Compound  Space group  Method  Result
orthorhombic NiPaU$_2$S$_5$  Cmc2$_1$  DFT (r2SCAN)  avg. Bader charge (Ni) 0.20 e; avg. Bader charge (Pa) 2.01 e; avg. Bader charge (U) 1.85 e; avg. Bader charge (S) -1.18 e
MgZnSi2P4  I-4  DFT (r2SCAN)  avg. Bader charge (Mg) 1.62 e; avg. Bader charge (Zn) 0.68 e; avg. Bader charge (Si) 2.12 e; avg. Bader charge (P) -1.64 e
tetragonal ZrFeIn$_5$  P4/mmm  DFT (r2SCAN)  avg. Bader charge (Zr) 1.19 e; avg. Bader charge (Fe) -0.09 e; avg. Bader charge (In) -0.22 e
orthorhombic BaTh2ZnP4  Cmcm  r2SCAN+rVV10  avg. Bader charge (Ba) 1.41 e; avg. Bader charge (Th) 2.09 e; avg. Bader charge (Zn) 0.52 e; avg. Bader charge (P) -1.53 e
ErRhGe  Pnma  DFT (r2SCAN)  avg. Bader charge (Er) 1.60 e; avg. Bader charge (Rh) -1.07 e; avg. Bader charge (Ge) -0.54 e
orthorhombic CaMg$_2$Au$_6$  Immm  DFT (r2SCAN)  avg. Bader charge (Ca) 1.44 e; avg. Bader charge (Mg) 1.63 e; avg. Bader charge (Au) -0.78 e
tetragonal C$_{14}$H$_6$CoKN$_2$O$_8$  I4$_1$/a  r2SCAN+rVV10  avg. Bader charge (K) 0.89 e; avg. Bader charge (Co) 1.47 e; avg. Bader charge (C) 0.64 e; avg. Bader charge (O) -1.20 e; avg. Bader charge (N) -1.32 e; avg. Bader charge (H) 0.15 e
rhombohedral Mg$_3$VBr$_8$  R-3m  r2SCAN+U+rVV10  avg. Bader charge (Mg) 1.71 e; avg. Bader charge (V) 1.35 e; avg. Bader charge (Br) -0.81 e
trigonal YbCd(OH)$_2$Br$_2$  P3m1  r2SCAN+rVV10  avg. Bader charge (Yb) 1.69 e; avg. Bader charge (Cd) 1.19 e; avg. Bader charge (O) -1.30 e; avg. Bader charge (H) 0.58 e; avg. Bader charge (Br) -0.72 e
triclinic C$_8$H$_{22}$I$_6$N$_2$  P-1  r2SCAN+rVV10  avg. Bader charge (C) 0.08 e; avg. Bader charge (H) 0.14 e; avg. Bader charge (N) -1.11 e; avg. Bader charge (I) -0.24 e
monoclinic Ba$_2$Fe$_2$As$_2$N  C2/m  DFT (r2SCAN)  avg. Bader charge (Ba) 1.33 e; avg. Bader charge (Fe) 0.74 e; avg. Bader charge (As) -1.31 e; avg. Bader charge (N) -1.52 e
triclinic PbHCl$_3$  P-1  r2SCAN+rVV10  avg. Bader charge (Pb) 1.32 e; avg. Bader charge (H) 0.39 e; avg. Bader charge (Cl) -0.57 e